Calculations on a defect pair of N replacing O and N replacing O in m-ZrO₂ (charge +1, spin 1/2, on the O site with 3 Zr at a mean 2.09 Å and the O site with 3 Zr at a mean 2.09 Å, about C1 symmetry, nucleus: Zr with 5 O at 2.10 to 2.19 Å and 2 N at 2.11 to 2.21 Å, 2.11 Å from the atom with the most spin) with DD-PBE0 on HSE06 geometries yield a CQ(⁹¹Zr) of -45.5 MHz and a ∫(ρ↑ − ρ↓) dV over the atom's Voronoi cell of -0.001 electrons.
With r²SCAN+rVV10, we obtain for bilayer ZnBr₂ on SnSe₂ (CdI₂-type, parallel, AbC BcA) (bottom-up stacking notation, uppercase anions, strained into a commensurate 1×1 cell) (remark: not checked against measurements; rough, as the fitted sliding curve is poor) a rigid-layer shear mode frequency of 12.8 cm-1.
With r2SCAN meta-GGA, we obtain for interstitial Pd at the 90° Shockley partial in Si (space group Fd3̄m, no. 227) (Burgers vector 1/6⟨112⟩, line along ⟨110⟩, glide plane (111), core structure: glide set, with the double-period reconstruction, one defect per 15.4 Å of line) (remark: this method missed its lab check) a segregation energy to the dislocation for charge state 0, sign chosen so that positive means attraction of 0.81 eV.
Calculations on the aqueous-phase hydrolysis of the Si-N linkage by water in the SiF₃-NHCH₃ cluster representing SiCN (in neat water with 3 additional explicit waters, associative route) with PBE0-D3(BJ)/SMD//B3LYP-D4 (remark: this method missed its lab check; the change with temperature is unreliable; ωB97M-V's Si-N barriers are far below those from measured etch rates) yield a base-10 logarithm of the per-bond Eyring rate (s⁻¹) in neat water at 80 °C of 5.5 and a base-10 logarithm of the per-bond Eyring rate (s⁻¹) in neat water at 160 °C of 7.0.